{"compound": "monoclinic hafnium oxide", "system": "S-for-O substitution complexed with a N-for-O substitution", "method": "PBE0", "remark": "N_O–S_O(+5) may not be converged; the host may rearrange around N_O–S_O(+3); a level of N_O–S_O may be missing", "transition level above valence band (+5/+3) [eV]": 1.86}
{"compound": "InSiP₃", "space_group": "Pnma, no. 62", "system": "Ge-for-P substitution, Wyckoff position 8d at (0.1, 0.07, 0.59)", "method": "r²SCAN with HSE06 band edges", "transition level above valence band (0/-1) [eV]": 0.02, "transition level below conduction band (0/-1) [eV]": 0.49}
{"compound": "Y₄GeTe₄", "space_group": "C2/m, no. 12", "system": "vacant Te site, Wyckoff site 4i, x = 0.4, y = 0, z = 0.6", "method": "r²SCAN+rVV10 with HSE06 band edges", "remark": "further charges may be stable", "transition level above valence band (+2/+1) [eV]": 0.14, "transition level below conduction band (+2/+1) [eV]": 0.03, "transition level above valence band (+1/0) [eV]": 0.17, "transition level below conduction band (+1/0) [eV]": 0.01}
{"compound": "3C-gallium phosphide", "system": "Te-for-P substitution", "method": "r²SCAN", "remark": "the host may rearrange around Te_P(-1); at or just beyond a band edge in HSE06", "transition level above valence band (+1/-1) [eV]": 2.00}
{"compound": "ScGa₃N₄", "space_group": "Cm, no. 8", "system": "vacant Ga site, 2a site at (0.5, 0, 0.49)", "method": "r²SCAN with HSE06 band edges", "remark": "further charges may be stable", "transition level above valence band (-1/-2) [eV]": 1.81, "transition level below conduction band (-1/-2) [eV]": 1.57, "transition level above valence band (-2/-3) [eV]": 2.14, "transition level below conduction band (-2/-3) [eV]": 1.25}
{"compound": "4H-silicon carbide", "system": "S-for-C substitution complexed with a Mg-for-Si substitution", "method": "HSE06", "transition level above valence band (+1/0) [eV]": 0.38, "transition level below conduction band (+1/0) [eV]": 2.76}
{"compound": "baddeleyite (zirconia)", "system": "Fe interstitial", "method": "r²SCAN with HSE06 band edges", "remark": "further charges may be stable", "transition level above valence band (+1/0) [eV]": 4.08, "transition level below conduction band (+1/0) [eV]": 1.12, "transition level above valence band (0/-1) [eV]": 4.43, "transition level below conduction band (0/-1) [eV]": 0.78, "transition level above valence band (-1/-2) [eV]": 5.17, "transition level below conduction band (-1/-2) [eV]": 0.03}
{"compound": "Zn3(AsO4)2", "space_group": "P21/c", "system": "Zn on As's site", "method": "r²SCAN with HSE06 band edges", "transition level above valence band (0/-1) [eV]": 2.19, "transition level below conduction band (0/-1) [eV]": 2.19, "transition level above valence band (-2/-3) [eV]": 3.27, "transition level below conduction band (-2/-3) [eV]": 1.11}
{"compound": "scheelite-type potassium pertechnetate", "system": "W-for-Tc substitution", "method": "HSE06", "remark": "further charges may be stable", "transition level above valence band (+1/-1) [eV]": 1.95, "transition level below conduction band (+1/-1) [eV]": 2.82}
{"compound": "tin(IV) selenite (Sn(SeO₃)₂)", "space_group": "P2₁/c, no. 14", "system": "vacant O site, Wyckoff 4e, x = 0.28, y = 0.16, z = 0.2", "method": "HSE06", "transition level above valence band (-1/-2) [eV]": 3.93, "transition level below conduction band (-1/-2) [eV]": 1.02}
{"compound": "Ba3V2O8", "space_group": "R-3m", "system": "W on V's site", "method": "HSE06", "transition level above valence band (+1/0) [eV]": 4.40, "transition level below conduction band (+1/0) [eV]": 0.98, "transition level above valence band (0/-1) [eV]": 5.27, "transition level below conduction band (0/-1) [eV]": 0.11}
{"compound": "lanthanum oxytelluride (La₂O₂Te)", "space_group": "I4/mmm, no. 139", "system": "Te self-interstitial", "method": "HSE06", "transition level above valence band (+2/+1) [eV]": 0.65, "transition level below conduction band (+2/+1) [eV]": 2.12, "transition level above valence band (+1/0) [eV]": 0.66, "transition level below conduction band (+1/0) [eV]": 2.11}